DFT results

With HSE06, we obtain for Cs6Br5Cl (space group P-62m) (remark: doubtful: it includes the strain energy of another functional's geometry) a CsCl–CsBr mixing energy (P63/mmc endmembers as reference) of 1.902 meV/atom.

Calculations on Cs3Br2Cl (space group Cmcm) with AM05 (remark: doubtful: it includes the strain energy of another functional's geometry) yield a CsCl–CsBr mixing energy (P63/mmc endmembers as reference) of 3.253 meV/atom.